At the r2SCAN-D4//ωB97X-D3(BJ) level, the gas-phase dissociation Te(NEt2)(OH) → Te(NEt2) + OH (remark: not checked against measurements) shows a bond dissociation energy D_0 of 2.59 eV.